Rb₂AsI₅ in I4mm, #107 by r2SCAN+rVV10 shifted to the HSE06 gap -> long-wavelength index of refraction 2.19, ε_inf 4.81, n at 589 nm 2.44, double refraction at long wavelengths 0.320, birefringence (λ = 589 nm) 0.501, V_d 4.4